Task: estimate the HISS+SOC result for Mg3La3IrPd2 (P-62m).
Answer: N(E) within ~0.2 eV of E$_{F}$ 0.543 states/eV per atom

Q: What does HSE12s give for BaGdGe2 (Cmcm)?
A: The N(E) within ~0.2 eV of E$_{F}$ is 0.412 states/eV per atom, the spin polarisation near the Fermi level is 36.73 % and the largest single-site spin moment (m$_{max}$) is 7.212 μB.